Within DFT (PBEsol), Li2ScTa (Pmm2) (+1.5% uniaxial strain along [100], other dimensions held) is found to have a Fermi velocity averaged over the Fermi surface of 3.159 10⁵ m/s, a strain energy Es of 1.406 meV per atom and a uniaxial stress (tension positive) of 1.749 GPa.
C2MoSi (#156) ((10-10) biaxial strain, ε = +3%) was studied in r2SCAN+SOC, where its Fermi velocity averaged over the Fermi surface equals 3.552 10⁵ m/s, its strain energy Es equals 28.34 meV per atom and its average in-plane normal stress (+ tensile, − compressive) equals 12.62 GPa.
Within DFT (r2SCAN), B2 AlCo (#221) (remark: doubtful) is found to have a Fermi velocity averaged over the Fermi surface of 3.442 10⁵ m/s.
Within vdW-DF-cx, ordered In0.5Ga0.5P (#166) (remark: doubtful) is found to have a Fermi velocity averaged over the Fermi surface of 6.813 10⁵ m/s.
Within RPBE+SOC, BiIn2 (#191) is found to have a Fermi velocity averaged over the Fermi surface of 7.373 10⁵ m/s.
Within DFT-LDA, AuCu3-type Sn3Y (#221) (-3.6% uniaxial deformation along [111], cell otherwise fixed) is found to have a Fermi velocity averaged over the Fermi surface of 7.061 10⁵ m/s.
CdSe2Sn (#123) (-2.4% strain applied along the [001] axis) was studied in MS2 (remark: doubtful), where its Fermi velocity averaged over the Fermi surface equals 6.980 10⁵ m/s.
CHfSeZr (#160) ((0001) biaxial strain, ε = +1.2%) was studied in WC (remark: doubtful), where its Fermi velocity averaged over the Fermi surface equals 5.271 10⁵ m/s.
HfN (#194) was studied in DFT (r2SCAN) (remark: doubtful: the k-mesh, or the interpolation on it, may be too coarse), where its Fermi velocity averaged over the Fermi surface equals 4.972 10⁵ m/s.
Within PBE+D2, Heusler MnCo2Sb (Fm-3m) is found to have a Fermi velocity averaged over the Fermi surface of 5.389 10⁵ m/s and a largest local spin magnetic moment μ_spin of 3.423 μB.
Within DFT (r2SCAN), AuGaIN (#160) (remark: doubtful) is found to have a Fermi velocity averaged over the Fermi surface of 6.948 10⁵ m/s.
Within DFT (PBE), ordered Rb0.5Li0.5Au (#123) (remark: doubtful) is found to have a Fermi velocity averaged over the Fermi surface of 6.207 10⁵ m/s.